First-principles data

r2SCAN+rVV10 gives AcCuUS5 in C2/c a nearest neighbours (Cu–S) of 2.27 Å, a nearest neighbours (U–S) of 2.51 Å and a nearest neighbours (Ac–S) of 2.97 Å.
r²SCAN predicts that Ba4Cu6F19 in I23 has a nearest neighbours (Cu–F) of 1.91 Å and a nearest neighbours (Ba–F) of 2.69 Å.
r2SCAN+U gives Cs2UI5Br in Cm a nearest neighbours (U–Br) of 2.76 Å, a nearest neighbours (U–I) of 3.01 Å, a nearest neighbours (Cs–Br) of 3.81 Å and a nearest neighbours (Cs–I) of 3.96 Å.
r2SCAN+U gives Ba2CuF6 in Cmce a nearest neighbours (Cu–F) of 1.88 Å and a nearest neighbours (Ba–F) of 2.60 Å.
r2SCAN+rVV10 predicts that C15H12ClFN2O5 in P-1 has a nearest neighbours (C–Cl) of 1.71 Å.
r²SCAN predicts that La6Pb2C in Fm-3m has a nearest neighbours (La–C) of 2.53 Å and a nearest neighbours (La–Pb) of 3.65 Å.
r2SCAN+U gives HgCdNiF6 in P-31c a nearest neighbours (Ni–F) of 2.01 Å, a nearest neighbours (Cd–F) of 2.25 Å and a nearest neighbours (Hg–F) of 2.30 Å.
r2SCAN+U gives Li2CrVO4 in P2/m a nearest neighbours (Cr–O) of 2.00 Å, a nearest neighbours (V–O) of 2.01 Å and a nearest neighbours (Li–O) of 2.10 Å.